First-principles data

Compound; System; Functional; Remark; Result
pristine p(2×2)-reconstructed Ge(100) with buckled dimers; "C atom (bonded to 3 H and C; one of 3 alike) of intact adsorbed GaEt3, surface coverage 0.78 nm⁻²"; r²SCAN+rVV10; at best metastable, as a reacted form is lower; "length of the shortest carbon–hydrogen bond 1.09 Å; longest C–H bond 1.10 Å; carbon–carbon bond length 1.53 Å; height h above the top non-H atom of the adsorbate-free slab 1.9 Å"
bare anatase-phase TiO2 (101) substrate; "C atom (in C8H24N4Ta; bonded to 3 H and N; C-N 1.45 Å; one of 2 alike) of the adsorbed product of the step Ta(NMe2)5 → Ta(NMe2)4* + NMe2*, surface coverage 0.86 nm⁻²"; r²SCAN+rVV10; the product may have lower forms; "length of the shortest carbon–hydrogen bond 1.08 Å; longest C–H bond 1.10 Å; height h above the top non-H atom of the adsorbate-free slab 4.2 Å"
bare Cu(111); "C atom (bonded to 3 H and N; one of 2 alike) of intact adsorbed SiH3(NMe2), coverage 1.14 per nm²"; r²SCAN+rVV10; -; "length of the shortest carbon–hydrogen bond 1.09 Å; longest C–H bond 1.10 Å; C-N bond distance 1.47 Å; height h above the top non-H atom of the adsorbate-free slab 3.0 Å"
clean TiN(100) slab; "C atom (in CH3AlCl; bonded to 3 H and Al) of the adsorbed product of the step AlMe2Cl → AlMeCl* + Me*, surface coverage 0.86 nm⁻²"; r²SCAN+rVV10; "the program warned about the relaxation's electronic state; the product may have lower forms"; "length of the shortest carbon–hydrogen bond 1.09 Å; longest C–H bond 1.10 Å; C-Al bond distance 1.98 Å; height h above the top non-H atom of the adsorbate-free slab 2.8 Å"
β-Si3N4 (0001) with surface densities of 6.0 nm⁻² for NH2 and 6.0 nm⁻² for NH; "C atom (in a molecule with no bond to the surface; bonded to 3 H and N; one of 4 alike) of intact adsorbed Mo(NtBu)2(NMe2)2, surface coverage 0.67 nm⁻²"; r²SCAN+rVV10; -; "length of the shortest carbon–hydrogen bond 1.09 Å; longest C–H bond 1.10 Å; C-N bond distance 1.45 Å; height h above the top non-H atom of the adsorbate-free slab 2.5 Å"